First-principles data

cubic BP, Ta incorporated on the B sublattice, charge-neutral, N↑ − N↓ = 2 / r2SCAN + T-matrix (remark: not checked against measurements; leaves out scattering by the defect's spin or reorientation) / resonance frequency for phonon scattering: 2.6 THz
3C-SiC in F-43m, Ti on Si's site, neutral / r2SCAN + T-matrix (remark: not checked against measurements) / resonance frequency for phonon scattering: 6.6 THz
zinc-blende GaAs in F-43m, no. 216, interstitial Cu, charge state +1 / r2SCAN + T-matrix (remark: not checked against measurements; the defect's scattering is probably a little low; a weak resonance can come from the cell's size; rough, as an atom is too loosely held to be harmonic) / resonance frequency for phonon scattering: 1.0 THz
cubic BN, Ni incorporated on the B sublattice, charge-neutral, N↑ − N↓ = 3 / r2SCAN + T-matrix (remark: not checked against measurements; leaves out scattering by the defect's spin or reorientation) / resonance frequency for phonon scattering: 7.3 THz
diamond (C), substitutional Cl dopant, defect charge +2, spin magnetic moment 1 μ_B / PBEsol (partly with r2SCAN force constants) + T-matrix (remark: not checked against measurements; leaves out scattering by the defect's spin or reorientation; from a small supercell, whose images affect the defect strongly; the force constants are rough) / resonance frequency for phonon scattering: 4.9 THz
beta-Si3N4 in P63/m, no. 176, Nb incorporated on the Si sublattice, charge state +1 / PBEsol (partly with r2SCAN force constants) + T-matrix (remark: not checked against measurements; the defect's scattering is probably a little low; a weak resonance can come from the cell's size; this method makes the pure crystal's conductivity far too high) / resonance frequency for phonon scattering: 4.2 THz
α-Al2O3 in R-3c, Zn on Al's site, charge -1 / r2SCAN + T-matrix (remark: not checked against measurements; the defect's scattering is probably a little low; a weak resonance can come from the cell's size) / resonance frequency for phonon scattering: 4.5 THz
wurtzite GaN in P63mc, Be on Ga's site, charge -1 / PBEsol (partly with r2SCAN force constants) + T-matrix (remark: not checked against measurements; the defect's scattering is probably a little low; a weak resonance can come from the cell's size) / resonance frequency for phonon scattering: 7.6 THz